Simulation summary

r2SCAN+rVV10 predicts that the (0001) surface of Zr2C (space group R-3m, No. 166) has a surface energy of 1.8 J m-2.
r2SCAN gives the (110) surface of Zr21S8 (space group I4/m, No. 87) a surface energy of 1.6 J m-2.
r2SCAN+rVV10 gives the (21-31) surface of Al3LuTe6 (space group P-31c, No. 163) a surface energy of 0.4 J m-2.
r2SCAN+rVV10 gives the (100) surface of chalcopyrite SnZnP2 (space group I-42d, No. 122) a surface energy of 1.0 J m-2.
r2SCAN predicts that the (100) surface of AlNiGe (space group F-43m, No. 216) (nonmagnetic calculation) has a surface energy of 1.8 J m-2.
r2SCAN gives the (111) surface of CuAl (space group Pmma) a surface energy of 1.1 J m-2.
r2SCAN+rVV10 gives the (201) surface of Sr3PtBi2 (space group Pnma) a surface energy of 0.7 J m-2.
r2SCAN gives the (010) surface of Y2Po3 (space group Fddd, No. 70) a surface energy of 0.3 J m-2.
r2SCAN+rVV10 predicts that the (101) surface of Zn2AlSbTe2 (space group Cc) has a surface energy of 0.6 J m-2.
r2SCAN+rVV10 predicts that the (012) surface of SnPbK2I2Cl4 (space group P2_1/c, No. 14) has a surface energy of 0.2 J m-2.
r2SCAN predicts that the (131) surface of Ta3NbNi2 (space group Fmm2) (no spin) has a surface energy of 2.7 J m-2.
r2SCAN predicts that the (001) surface of Al3Mo4B4 (space group Immm, No. 71) has a surface energy of 1.1 J m-2.
r2SCAN+rVV10 gives the (103) surface of C8O15S (space group P2_1, No. 4) a surface energy of 0.1 J m-2.
r2SCAN predicts that the (0001) surface of Au5Ti4C3 (space group P6_3/mmc, No. 194) has a surface energy of 0.9 J m-2.
r2SCAN gives the (100) surface of Bi2Sr4Te (space group I-42d, No. 122) (remark: perhaps lowered by a distortion) a surface energy of 0.5 J m-2.
r2SCAN+rVV10 predicts that the (010) surface of WVNaRb4O4F8 (space group Cm, No. 8) has a surface energy of 0.4 J m-2.